Simulation summary

SnSe2, two-dimensional crystal by GGA-PBEsol => conduction band minimum below the vacuum level 5.23 eV
InGaSe2 [P6_3mc], two-dimensional crystal, number of layers: 3 by LDA (remark: doubtful) => conduction band minimum below the vacuum level 4.49 eV
ZnBi(0 0 1) slab [Pbca], 8.3 Å thick film by GGA-PBEsol => conduction band minimum below the vacuum level 4.00 eV
GeSiO4 [Cmmm], (100) surface, 9.1 Å film by HSE06@PBE => conduction band minimum below the vacuum level 4.72 eV
ZnPbO2, sheet by HSEsol (remark: doubtful) => conduction band minimum below the vacuum level 1.89 eV
In3AlGa2N6(10-10) slab [P31m], 10.1 Å thick film by GGA-PBE => conduction band minimum below the vacuum level 4.56 eV
YSc4N5(0 1 0) slab [Immm], 6.9 Å thick film by GGA-PBE => conduction band minimum below the vacuum level 3.20 eV
Bi2Sb2Se3Te3 [Cm], two-dimensional crystal, number of layers: 2 by GGA-PBEsol (remark: doubtful) => conduction band minimum below the vacuum level 5.02 eV